Simulation summary

crystal, space group, method, calculated band gap [eV], measured
dimagnesium silicate, Fd-3m, HSE, 7.0, "Mg2SiO4 (forsterite, Pnma): band gap 8.8 eV"